First-principles data

CuMoSe4 [P1], P1 order with 67% unlike pairs | optPBE-vdW (remark: doubtful: it includes the strain energy of another functional's geometry) | E − E(P-1 order, 0% unlike pairs) 31.63 meV per atom